Calculated properties

With DFT (LDA), we obtain for B1 SrSe a calculated VBM–CBM gap of 1.9 eV. As measured, SrSe (Fm-3m) has a band gap of 3.81 eV (NaCl type, single crystal, 2 K, indirect, X conduction band to Gamma valence band).